Calculated properties

crystal; space group; case; functional; remark; result
amorphous In-Zn mixed oxide with a molar In-to-Zn ratio of 1:3; -; "O atom (bonded to 1 In and 3 Zn; 3.14 Å from the defect) at an O vacancy with one H 3.2 Å away (charge -1; as H on metal; the missing O was bonded to 4 Zn; the metals nearest to the vacant site are Zn at 1.5 Å, Zn at 1.6 Å, Zn at 2.0 Å, Zn at 2.7 Å and Zn at 3.2 Å)"; r2SCAN; "such values missed their lab check; a learned potential made the glass; it may ionize in a larger cell; metals trap two of the electrons, and in HSE06 such forms are almost never as stable as charge +1"; "C_Q(¹⁷O) 1.75 MHz; ηQ 0.56"
amorphous InGaZnO4; -; reaction Ga-O + HCl → Ga-Cl + H-O of one molecule with one Ga-O bond, mean over 3 typical bonds; rev-vdW-DF2 on r2SCAN+rVV10 geometries; "the same calculation in r2SCAN+rVV10 missed its lab check on reaction energies; a learned potential made the glass; the search is unsure in glasses with a metal; many such bonds gave no path; at some sites the attacked bond doesn't fully break; at some sites it includes a lasting rearrangement of the glass"; reaction energy relative to the gas-phase molecule and the pristine glass (negative = exothermic) 1.51 eV
Nb on Ta's site in amorphous Ta75Si25; -; mean over sites; PBEsol on r2SCAN geometries; "not checked against measurements; a learned potential made the glass; sites were chosen for an easy hop of the host's atom"; "solute–vacancy binding energy for an adjacent Ta vacancy (positive = attraction) 0.04 eV; migration energy for exchange with a neighbouring Ta vacancy 0.46 eV; difference in vacancy-mediated diffusion activation energy from Ta self-diffusion, taken as barrier difference less vacancy binding energy -0.12 eV"
EtSH/GaP(110) (clean surface); -; non-dissociative adsorption, θ = 0.80 nm⁻²; r2SCAN+rVV10; -; "min. d(S–Ga), adsorbate S to surface Ga 2.48 Å; largest S-H bond length change, adsorbed minus free molecule 0.032 Å"
uncoated MgO(100) substrate; -; ordered monolayer of the alcohol C12H26O (R-OH → RO* + H*, R = dodecyl, H* on a surface anion), Γ = 3.79 molecules nm⁻², 1/cell; BEEF-vdW on rev-vdW-DF2 geometries; "not checked against measurements; protons moved, so the layer isn't quite the equation's product"; reaction energy per molecule relative to the uncoated surface and gas-phase molecules (negative = favorable) -1.26 eV
the gas-phase oxidative addition MoBr4 + CH3OH → MoH(CH3O)Br4; -; -; transition-state theory with Eckart tunneling on CCSD(T)//ωB97X-D3(BJ); "the same calculation in ωB97M-V missed its lab check on rates; spin-contaminated; needs a change of spin, so may be far slower; may be far slower at low pressure; its basis overbinds saddles with such heavy atoms, so the barrier is probably too low"; "log10 of the HPL rate coefficient (cm³ molecule⁻¹ s⁻¹) on the singlet PES at 100 °C -38.6; log10 of the HPL rate coefficient (cm³ molecule⁻¹ s⁻¹) on the singlet PES at 200 °C -33.4; log10 of the HPL rate coefficient (cm³ molecule⁻¹ s⁻¹) on the singlet PES at 300 °C -29.9; log10 of the HPL rate coefficient (cm³ molecule⁻¹ s⁻¹) on the singlet PES at 400 °C -27.5"
Si; -; Te substitutional, uncharged defects, concentration 1×10^20 cm^-3; r2SCAN + T-matrix and Boltzmann transport; "this method missed its lab check; rough, as its electronic state depends on the k-points; sensitive to a small gap between the defect's levels"; "average inverse phonon lifetime due to defects at 1 THz 0.83 ns⁻¹; average inverse phonon lifetime due to defects at 1.5 THz 7.3 ns⁻¹; average inverse phonon lifetime due to defects at 2 THz 140 ns⁻¹; average inverse phonon lifetime due to defects at 3 THz 110 ns⁻¹; average inverse phonon lifetime due to defects at 4 THz 130 ns⁻¹; average inverse phonon lifetime due to defects at 6 THz 150 ns⁻¹"
initially bare rutile SnO2(110) surface at HF coverage of 7.0 nm⁻²; -; in-plane supercell area: 1.29 nm2; rev-vdW-DF2//r2SCAN+rVV10; sensitive to the slab's thickness; shift of the vacuum level from the unmodified surface, relative to the potential deep in the slab 0.49 eV
V_Si near the Si2N2O/Si(001) interface; -; 2.3 Å into the Si from interface 1, Si coordination 4; r2SCAN; "one site in one model; one charge is only metastable; a nearby site is lower; a lower state of another sort isn't counted; includes a wider rearrangement of the stack; the same calculation in HSE06 missed its lab check"; energy of the 0/-1 charge transition level above the valence-band maximum of silicon 1.24 eV
H2S-covered zinc-blende ZnS(110) (one H2S per top Zn), a third of them dissociated into SH and H; -; etch step *Zn + *SH + HCl(g) + H2O(g) → *Zn-Cl + H2O(g) + H2S(g) (HCl turning SH into H2S, with H2O as the proton's relay), in-plane supercell area: 1.22 nm2; rev-vdW-DF2//r2SCAN+rVV10; "not checked against measurements; the reference surface relaxed to a lower form"; "intrinsic barrier from the adsorbed state 0.57 eV; ETS relative to the separated reactants -0.30 eV; reverse activation energy from an intermediate 0.10 eV"
amorphous SiOₓ with x = 1.5 (modelled as Si44O66); -; reaction Si-O + H2 → Si-H + H-O of one molecule with one Si-O bond, at one 1.66 Å bond picked for a low transition state, with the attacked Si bonded to 3 O and 1 Si, and the leaving O to 2 Si at an angle of 121° to the bond, in the product; r2SCAN+rVV10; the glass is a bond-switching model; "Bader atomic charge Q of the attacked silicon centre 2.76 e; QTAIM charge of the leaving O atom -1.46 e; Bader charge of the molecule-derived attacking H -0.65 e; q_Bader(transferred H) 0.66 e"
polar o-phase (Pca21) HfO2 (111) film with 6 layers of metal ions and vacuum on both sides; -; P ∥ c, OH⁻(ads) on the P+ face and H⁺(ads) on the P− face, 1 of each per 45 Å² cell; r2SCAN+rVV10; not checked against measurements; "average M–OH distance for OH bridging 2 metal centers on the P+ side 2.25 Å; avg. Bader partial charge of OH (bound to 2 cations, positive polar surface) -0.69 e"
Ce-doped antipolar orthorhombic Pbca HfO2 with 12.5% of the cation sites occupied by Ce; -; film constrained in plane to the (001) net of the polar phase, biaxially strained by 0%, own lowest-energy orientation, alloy modeled by one Hf28Ce4O64 SQS; r2SCAN+rVV10; -; "volume per cation site 34.04 Å³; in-plane film stress, averaged over the two in-plane directions (tensile > 0) 1.5 GPa"
monoclinic ZrO2; P21/c; Y on Zr's site next to interstitial H, charge -1, spin 1/2, about C1 symmetry, nucleus: Zr with 7 O at 2.08 to 2.26 Å, 3.24 Å from the atom with the most spin; r2SCAN on HSE06 geometries; "hardly checked against measurements for such a metal; this charge is never the stable one; the orbital term is left out, and may be large; the isotropic part lacks core polarization; in a test radical the isotropic part was over 25% off the all-electron value"; anisotropic component (A∥ − A_iso)/2 of the ⁹¹Zr hyperfine tensor -5.75 MHz
wurtzite ZnO doped with Sn (2.08% of cation sites), charge-compensated by cation vacancies (2.08% of cation sites); -; fully relaxed, single Zn46SnO48 SQS, single domain; LDA; "the same calculation in r2SCAN+rVV10 missed its lab check; the gap is narrow, which makes responses unsure"; "33 component of the piezoelectric strain tensor d 13.9 pm/V; 31 component of the piezoelectric strain tensor d -6.3 pm/V; 15 component of the piezoelectric strain tensor d -13.6 pm/V; effective piezoelectric coefficient d33,f of a clamped film along c 7.07 pm/V"
ZnTe; -; substitutional Sc on the Zn site, total magnetic moment 0 μB for q = +1 and 1 μB for q = 0; r2SCAN; such values missed their lab check; "reorganisation energy λ for q = +1, starting at the q = 0 equilibrium geometry 0.14 eV; mean number of phonons emitted (Huang–Rhys factor) on relaxing in charge state +1 from the charge 0 geometry 8.2; ħω_eff, charge state q = +1, along the +1/0 configuration coordinate 16 meV; reorganisation energy λ for q = 0, starting at the q = +1 equilibrium geometry 0.14 eV; mean number of phonons emitted (Huang–Rhys factor) on relaxing in charge state 0 from the charge +1 geometry 8.0; ħω_eff, charge state q = 0, along the +1/0 configuration coordinate 16 meV"
AlAs; -; As monovacancy, total magnetic moment 0 μB for q = +3 and 1 μB for q = +2; HISS; "one charge is never the lowest (negative U); such barriers missed their lab check, and real ones can be far lower"; "classical h⁺ capture barrier (CCD curve crossing, q_initial = +2) 0.00 eV; Marcus hole-capture barrier, q = +2 0.01 eV"
β-Si3N4(0001) slab covered with 6.0 F/nm² and 6.0 NH/nm²; -; "etch step (*N)2SiF2 + H(g) → (*N)SiF2• + *NH (H• breaking the Si-N back bond, from the N side; once the site has reacted with 1 HF; the site also has a dative bond to *NH2), lateral cell size: 1.50 nm²"; r2SCAN+rVV10; -; new N-H bond length in the product 1.02 Å
hydrolytic cleavage of the zirconium–oxygen bond of the ZrO2 model compound Zr(OH)3-OZr(OH)3 by H3O⁺ in aqueous acid; -; hydrolysis route, +1 explicit H2O, 1 M etchant; ωB97M-V/C-PCM//B3LYP-D4; "this method missed its lab check; includes the metal's uptake of water; the metal may hold too few waters; with so few waters the separated reactants lie too high, so the etchant seems too reactive; forms with a further bridge, which can be much lower, were left out"; "Gibbs energy of the activated complex for zirconium–oxygen bond rupture minus that of the isolated reactants at 25 °C -25.7 kJ mol⁻¹; Gibbs free energy of the product complex relative to the separated reactants at 25 °C -24.7 kJ mol⁻¹"
bcc Fe; Im-3m; Rh on Fe's site; PBEsol; the same calculation in RPBE missed its lab check; "relaxation volume ΔV_rel 5.4 Å³; rate of change of formation energy with (110) in-plane biaxial tensile strain -93 meV/%; ∂E_form/∂ε for [100] uniaxial loading with free lateral relaxation, tensile strain positive -23 meV/%"
GaAs(110) with one OH on each surface Ga atom and one H on each surface As atom; -; "surface O atom (bonded to Ga, and to Si of the adsorbate; level with the adsorbate-free surface's top heavy atom) beside the adsorbed product of the step O-H* + Si2Cl6 → O-Si(SiCl3)Cl2* + HCl (SiCl3 = trichlorosilyl), adsorbed at a surface density of 0.74 × 10¹⁴ per cm²"; HSE06 ΔSCF on r2SCAN+rVV10 geometries; "its lab check passed, but had no case like this; the surface is metastable, as it has a lower form; the product may have lower forms"; O 1s BE (vs. E_vac of the adsorbate-free surface, one-point calibration to experiment) 535.90 eV
monoclinic Ga2O3; -; substitutional Ir on the Ga site, charge +1, spin 1/2, on the Ga site with 6 O at a mean 2.00 Å, about Cs symmetry, nucleus: Ir with 6 O at 1.95 to 2.04 Å, part of the defect and with the most spin; DD-PBE0 on HSE06 geometries; -; Voronoi spin population of the atom 0.718 electrons
interstitial O in amorphous In-Ga-Zn-O with an In:Ga:Zn atomic ratio of 1:1:2; -; site hosting a peroxide anion at net defect charge 0, cation–O distances 1.93 Å (Ga) and 2.04 Å (Zn) for one atom, 1.89 Å (Ga) and 1.97 Å (Zn) for the other, electron chemical potential at the CBM, ½O2 reference state; HSE06; "a learned potential made the glass; not checked against measurements, and a related check on crystals missed; one site in one model; includes a lasting rearrangement of the glass"; formation energy of the defect in the 0 charge state 1.04 eV
gas-phase dissociative ionization e⁻ + CrO2(OH)(OtBu) → CrO2(OtBu) + OH⁺ + 2 e⁻; -; -; PBE0-D3(BJ)//ωB97X-D3(BJ); "not checked against measurements; the double hybrid and the other functionals disagree"; thermodynamic threshold (T = 0 K) 16.24 eV